Computed values

r2SCAN predicts that tetragonal Y2Pt3ZnAl4 in P-4m2, no. 115 has a per-atom electron population of the occupied Y(4d) states of 2.0, an yttrium 4d band centre (filled states only, Fermi level at zero) of -2.44 eV, a per-atom electron population of the occupied Pt(5d) states of 9.1, a platinum 5d band centre (filled states only, Fermi level at zero) of -3.92 eV, a per-atom electron population of the occupied Zn(3d) states of 9.9 and a zinc 3d band centre (filled states only, Fermi level at zero) of -7.66 eV.
r2SCAN+U gives monoclinic SrFeSbO5 in C2/c, no. 15 a per-atom electron population of the occupied O(2p) states of 5.2 and a barycentre of the filled part of the O 2p band referenced to the valence band edge Ev of -2.23 eV.